Computed values

Q: What does r2SCAN+rVV10 give for the band of the bend of OH bonded to Si (one mode per cell) at the reacting site after the step O-H* + Hf(NEt2)4 → O-Hf(NEt2)3* + HNEt2 on α-cristobalite SiO2(101) with 4.9 single silanols per nm² (1.6 nm² cell) (remark: not checked against measurements; the product may have lower forms)?
A: The surface-normal component of the infrared intensity per cell is 17 km/mol.